Computed values

PBEsol run on (101̄0) face of GaN whose topmost Ga atoms each carry one NH₂ and whose topmost N atoms each carry one H, band of the wag of NH2 bonded to Ga (one mode per cell) at the reacting site after the step N-H* + SiMe3(NMe2) → N-SiMe3* + HNMe2, slab model with a cell area of 1.0 nm² (remark: another conformer than in r2SCAN+rVV10; the product may have lower forms) finished: harmonic normal-mode frequency = 720 cm-1
ωB97X-D3(BJ) run on transition state for the protolysis reaction ZrCl₄ + (CH₃)₃CNH₂ → Zr((CH₃)₃CNH)Cl₃ + HCl in the gas phase, on the singlet potential energy surface finished: H-Cl distance (forming bond) = 1.29 Å, MBO of the forming H–Cl bond = 0.93